| Compound | Functional | Remark | Thermochemical threshold at 0 K [eV] |
|---|---|---|---|
| the gas-phase dissociative ionization e⁻ + BI2 → BI⁺ + I + 2 e⁻ | PBE0-D3(BJ)//ωB97X-D3(BJ) | not checked against measurements | 11.52 |